Simulation summary

[HSE06] near-interface V_C at Al2O3/4H-SiC(0001), 5.9 Å into the 4H-SiC from interface 2, the C face, (000-1), of 4H-SiC against Al2O3, at a site bonded to 4 Si, Fermi level at the VBM of 4H-SiC, against graphite (remark: one site in one model; not checked against measurements): formation energy (charge +2) = 1.58 eV, formation energy (charge +1) = 3.16 eV, formation energy (charge 0) = 4.83 eV, formation energy (charge -1) = 7.68 eV, formation energy (charge -2) = 10.46 eV